Calculated properties

gaseous Mo(SiBrF2)Br3
functional: PBE0-D3(BJ)//ωB97X-D3(BJ)
remark: the singlet is spin-contaminated, so the true gap may be twice this
energy of the singlet relative to the triplet: 33.8 kJ/mol

S GB diffusion in fcc Ir (along the Σ7 (321)[-111] symmetric tilt GB)
functional: DFT (PBEsol)
remark: the same calculation in r2SCAN missed its lab check
energy of the substitutional S above the most stable state of S there: 0.00 eV
energy of the pair of substitutional S and a vacancy on Ir sites above the most stable state of S there: 0.83 eV
energy of the S interstitial or interstitialcy above the most stable state of S there: 0.93 eV

amorphous SiO2 surface with 4.1 OH groups per nm², band of the umbrella of CH3 bonded to Si (2 modes per cell) at the reacting site after the step O-H* + SiMe3(NEt2) → O-SiMe2(NEt2)* + CH4, 1.5 nm² cell
functional: DFT (PBEsol)
remark: such values missed their lab check in r2SCAN+rVV10; one small patch, and a learned potential made the glass; the product may have lower forms
harmonic wavenumber (intensity-weighted mean): 1221 cm-1

a-GaZnO (Ga:Zn = 5:1), O atom (bonded to 3 Ga; 3.36 Å from the defect) at interstitial H (charge -1; as a hydroxyl; nearest metals Ga at 2.3 Å, Ga at 2.6 Å, Ga at 2.7 Å, Zn at 3.0 Å and Ga at 3.2 Å)
functional: r2SCAN meta-GGA
remark: such values missed their lab check; a learned potential made the glass; metals trap two of the electrons; includes a lasting rearrangement of the glass; the sign means little, as η is near 1
quadrupole coupling C_Q of ¹⁷O: -4.19 MHz
field-gradient asymmetry η: 0.98

alpha-alumina, Tc substituting for Al (Tc_Al), charge +2, spin 1, about C1 symmetry, nucleus: Tc with 6 O at 1.85 to 1.99 Å, part of the defect and with the most spin
functional: HSE06 hybrid DFT
remark: not checked against measurements; the sign means little, as η is near 1
quadrupole coupling eQVzz/h of ⁹⁹Tc: 41.6 MHz
field-gradient asymmetry η: 0.90

additional N atom in a-Ru37Ta37N26, in one cell, at the most stable site, with nearby atoms Ta 1.97, Ta 2.02, Ta 2.04, Ru 2.24, Ru 2.27 Å away
functional: r2SCAN meta-GGA
remark: a learned potential made the glass
vibrational frequency of N in the fixed host (lowest of three modes): 334 cm⁻¹
vibrational frequency of N in the fixed host (middle of three modes): 594 cm⁻¹
vibrational frequency of N in the fixed host (highest of three modes): 750 cm⁻¹

m-hafnium oxide, pair made of interstitial Cu and S substituting for O (Cu_i–S_O), charge 0, spin 1/2, on the O site with 3 Hf at a mean 2.08 Å, about C1 symmetry, nucleus: S with 1 Cu at 2.20 Å and 3 Hf at 2.42 to 2.54 Å, part of the defect, 2.2 Å from the atom with the most spin
functional: HSE06 hybrid DFT
remark: this charge is never the stable one; the isotropic part lacks core polarization
principal ³³S hyperfine value (smallest in size): 1.44 MHz
principal ³³S hyperfine value (middle in size): 1.84 MHz
principal ³³S hyperfine value (largest in size): 3.89 MHz

additional F atom in a-W2C, in one cell, at the highest saddle of the easiest endless path, with nearby atoms W 2.05, W 2.05, W 2.06 Å away, without zero-point energy
functional: RPBE on rescaled r2SCAN geometries
remark: not checked against measurements; a most stable site has a host atom moved to another place, and a lower one may have been missed; an unconverged hop may be higher; for H in metallic glasses such barriers are mostly above the measured ones; a learned potential made the glass
activation energy of diffusion: 2.82 eV

a-ZrO2/a-Al2O3 stack, O atom (bonded to 1 Al at 1.77 Å and 2 Zr at 1.96 to 2.62 Å; 1.5 Å from the defect's centre; 0.3 Å into the amorphous ZrO2 from the interface) at an O vacancy (charge +2; 1.1 Å into the amorphous Al2O3 from the interface) in a stack
functional: HSE06 ΔSCF
remark: atoms' shifts narrowly missed their lab check; one small model of the interface
core-level O 1s binding-energy shift (relative to the same atom without the defect): 1.32 eV

monoclinic gallium oxide, Li substituting for Ga (Li_Ga), charge 0, spin 1, on the Ga site with 4 O at a mean 1.84 Å, about C1 symmetry, nucleus: O with 1 Li at 1.97 Å and 2 Ga at 2.02 Å, with the most spin
functional: r2SCAN on HSE06 geometries
remark: in a test radical the isotropic part was over 25% off the all-electron value
isotropic ¹⁷O hyperfine coupling a: -49.4 MHz
axial ¹⁷O hyperfine coupling b (A∥ = a + 2b): -62.3 MHz

4H-silicon carbide (space group P63mc), pair made of a C antisite on the Si site and B substituting for Si (C_Si–B_Si), 4H polytype, charge +1, on the Si site with 4 C at 1.88 to 1.89 Å
functional: r2SCAN meta-GGA
Bader charge of C (one atom 1.5 Å from the defect's centre): -1.21 e
Bader charge of C (one atom 1.7 Å from the defect's centre): 0.05 e
Bader charge of C (mean over 2 atoms 2.1 Å from the defect's centre): -2.59 e
Bader charge of C (mean over 2 atoms 2.4 Å from the defect's centre): -1.94 e
Bader charge of Si (mean over 2 atoms 2.5 Å from the defect's centre): 2.69 e
Bader charge of Si (mean over 2 atoms 2.8 Å from the defect's centre): 2.70 e

gas-phase oxidative addition Rh(C2H4)2(acac) + Si2H6 -> Rh(C2H4)2(SiH3)2(acac) (acac = acetylacetonate), acac: acetylacetonate
functional: ωB97M-V//ωB97X-D3(BJ)
remark: this method missed its lab check on activation energies
activation enthalpy at 298 K (from separated reactants, singlet path): 50.1 kJ/mol

HZO (space group Pc), pair made of W substituting for Hf and Si substituting for Hf (W_Hf–Si_Hf), polar orthorhombic phase, Hf and Zr in alternate (001) planes, charge 0, spin 1, about C1 symmetry, nucleus: Hf with 7 O at 2.03 to 2.30 Å, 3.74 Å from the atom with the most spin
functional: r2SCAN on HSE06 geometries
remark: hardly checked against measurements for such a metal; the isotropic part lacks core polarization
isotropic ¹⁷⁷Hf hyperfine coupling a: 2.84 MHz
axial ¹⁷⁷Hf hyperfine coupling b (A∥ = a + 2b): 0.28 MHz

bilayer of GaSe-type Ga2SSe (S-Ga-Ga-Se from the bottom) on HfS2 in AbC AbbA stacking, sites lettered from the bottom, anions in capitals, strained to a common lattice
functional: rev-vdW-DF2
remark: not checked against measurements
valence band maximum relative to the vacuum above: -6.004 eV
conduction band minimum relative to the vacuum above: -5.060 eV

F out-diffusion at the Si/Ti-terminated Ti5Si3(0001) surface, 2.1 F atoms/nm², from its most stable site 2.15 to 4.3 Å deep to that up to 2.15 Å deep
functional: BEEF-vdW on rescaled rev-vdW-DF2 geometries
remark: not checked against measurements
overall barrier (without zero-point energy): 1.94 eV

hydroxylated bixbyite Y2O3(111) at a bridging-OH density of 3.1 nm⁻², reaction OH* + MeOH → OMe* + H2O (surface group's replacement), 1.94 nm² cell
functional: RPBE//r2SCAN+rVV10
remark: not checked against measurements
adsorption energy before reaction (negative if bound): -0.54 eV

antipolar Pbca phase of Hf0.5Zr0.5O2 with 6.25% Sn substitution on the cation sublattice, clamped to the polar phase's (001) plane at +2% biaxial strain, in its own lowest orientation, one quasi-random Hf15Zr15Sn2O64 cell
functional: r2SCAN+rVV10
remark: not checked against measurements
shortest edge of the pseudocubic cell: 4.931 Å
middle edge of the pseudocubic cell: 5.137 Å
longest edge of the pseudocubic cell: 5.360 Å

Ti2AlN (space group P63/mmc), interstitial Cl (Cl_i), most stable site, Cl next to 2 Ti and 3 Al
functional: r2SCAN meta-GGA
vibrational energy ħω of Cl in the fixed host (lowest of three modes): 32 meV
vibrational energy ħω of Cl in the fixed host (middle of three modes): 32 meV
vibrational energy ħω of Cl in the fixed host (highest of three modes): 50 meV

S-for-Al substitution at the NiAl(110)‖w-AlN(000-1) (N-terminated) coincidence interface, substituting for Al 0.9 Å from the interface plane, one solute atom per 0.93 nm², matched at 8:11 surface cells, rotated by 12.4°, AlN strained by 3.7% and -2.7%
functional: r2SCAN meta-GGA
remark: not checked against measurements; an idealized interface, with no sites tried inside the AlN
segregation energy from a substitutional site in bulk NiAl (negative if bound): -1.90 eV

Al(N(CH3)2)2(C5H5)* → Al(N(CH3)2)(C5H5)* + N(CH3)2* on RhAl(110) (Al/Rh termination)
functional: r2SCAN+rVV10//rev-vdW-DF2
remark: the same calculation in rev-vdW-DF2 missed its lab check; an adsorbate's ring lies on the surface, and has nearly left its metal
activation barrier from the adsorbed reactant: 1.11 eV

SnF3(PH3)⁺ formation from gas-phase SnF4(PH3) (e⁻ + SnF4(PH3) → SnF3(PH3)⁺ + F + 2e⁻)
functional: CCSD(T)//ωB97X-D3(BJ)
remark: not checked against measurements
thermochemical threshold energy at 0 K: 12.41 eV

HfO2 (amorphous) on WSe2 (monolayer), W atom (bonded to 5 Se at 2.49 to 2.53 Å and 2 W at 3.08 Å; 2.5 Å from the defect's centre; 3.2 Å into the monolayer WSe2 from the other interface) at a Se vacancy (charge 0; 1.6 Å into the monolayer WSe2 from the interface) in a stack
functional: HSE06 ΔSCF on HSE06+D3(BJ) geometries
remark: atoms' shifts narrowly missed their lab check; one small model of the interface
core-level W 4f binding-energy shift (relative to the mean line inside the monolayer WSe2 without the defect): 0.00 eV

reaction CpIn(g) + CH3CH2OH(g) → In(CH3CH2O)(g) + C5H6(g)
functional: PBE0-D3(BJ)//ωB97X-D3(BJ)
reaction enthalpy at 298 K: 72.8 kJ/mol

glassy TiSi2O6, reaction Si-O + NH3 → Si-NH2 + H-O of one molecule with one Si-O bond, at one 1.61 Å bond picked as typical, with the attacked Si bonded to 4 O, and the leaving O to 2 Si at an angle of 134° to the bond
functional: PBE0-D3(BJ) on r2SCAN+rVV10 geometries
remark: barely checked against measurements; a learned potential made the glass; other bonds change too; probably about 0.2 eV too low, to judge by coupled cluster on molecules; the search is unsure in glasses with a metal; includes the molecule's move from another atom, where it may react more easily; the attacked bond doesn't fully break
activation barrier (from the molecule's lowest state beside the bond): 2.84 eV

elementary step cyclo[C(CH2CH3)(SiH2)CHCHCHCH]* → cyclo[C(CH2CH3)(SiH)CHCHCHCH]* + H* on the Co/Si-terminated CoSi2(110) surface
functional: harmonic transition-state theory on optB88-vdW//rev-vdW-DF2
remark: the same calculation in rev-vdW-DF2 missed its lab check on barriers; no saddle was found on the path
log10 of the forward rate constant in s⁻¹ (200 °C): 12.0
log10 of the forward rate constant in s⁻¹ (300 °C): 12.4
log10 of the forward rate constant in s⁻¹ (400 °C): 12.6
log10 of the backward rate constant in s⁻¹ (300 °C, per site at unit coverages): 12.6

a-InGaO (In:Ga = 1:2), O atom (bonded to 3 Ga; 2.72 Å from the defect) at interstitial H (charge -1; as H on metal; nearest metals Ga at 1.7 Å, In at 1.9 Å, Ga at 3.1 Å, Ga at 3.2 Å and In at 3.2 Å)
functional: LAK on r2SCAN geometries
remark: such values missed their lab check; a learned potential made the glass; usually not the lowest form at this charge; includes a lasting rearrangement of the glass
quadrupole coupling C_Q of ¹⁷O: 5.07 MHz

magnesium oxide (space group Fm-3m), pair made of the Mg vacancy and Ga substituting for Mg (V_Mg–Ga_Mg), charge +1, spin 1, about C2v symmetry, nucleus: Mg with 6 O at 2.06 to 2.14 Å, 2.14 Å from the atom with the most spin, mean of 4 alike
functional: HSE06 hybrid DFT
remark: the isotropic part lacks core polarization
isotropic ²⁵Mg hyperfine coupling a: 1.06 MHz
axial ²⁵Mg hyperfine coupling b (A∥ = a + 2b): -0.11 MHz

RuSi (space group Pm-3m), added Cr atom, having taken the site of one Si, which it pushed off
functional: r2SCAN meta-GGA
magnetic moment of Cr: 2.78 μB
relaxation volume: 25.6 Å³
shortest Cr-Ru distance: 2.60 Å
shortest Cr-Si distance: 2.63 Å

a 3-atom Nb cluster on TiN(111), with a full layer of O in the places of the next N, lowest form found, unreacted with the surface
functional: DFT (PBEsol)
remark: the same calculation in r2SCAN+rVV10 missed its lab check; rests on an intact structure that is metastable against reacting with the surface; the program warned about an electronic state; an idealized termination
binding energy per atom against free atoms (positive if bound): 5.90 eV

the reaction Ni(tmeda)Cl2* + H* → Ni(tmeda)Cl* + HCl* on Al/Ni-terminated NiAl(110) precovered with 11.0 H per nm², 1.64 nm² cell, tmeda: tetramethylethylenediamine
functional: harmonic transition-state theory on RPBE//rev-vdW-DF2
remark: may be too fast, as any rise to the separated fragments isn't counted
log10 of the forward rate constant in s⁻¹ (200 °C, per site at unit coverages): 2.5
log10 of the forward rate constant in s⁻¹ (300 °C, per site at unit coverages): 4.4
log10 of the forward rate constant in s⁻¹ (400 °C, per site at unit coverages): 5.7

rutile germanium dioxide, Mn substituting for Ge (Mn_Ge), charge 0, spin 3/2, about D2h symmetry, nucleus: Ge with 6 O at 1.87 to 1.91 Å, 2.87 Å from the atom with the most spin, mean of 2 alike
functional: HSE06 hybrid DFT
remark: the isotropic part lacks core polarization
isotropic ⁷³Ge hyperfine coupling a: -5.54 MHz
axial ⁷³Ge hyperfine coupling b (A∥ = a + 2b): -0.25 MHz

perovskite CaTiO3 with 1 K for Ca and 1 Ta for Ti in 8 formula units, one quasi-random cell, stress-free, space group P1, pseudocubic axes a ≤ b ≤ c
functional: PBEsol on r2SCAN+rVV10 geometries
remark: this method missed its lab check
optical permittivity along a: 6.10
optical permittivity along b: 6.00
optical permittivity along c: 6.02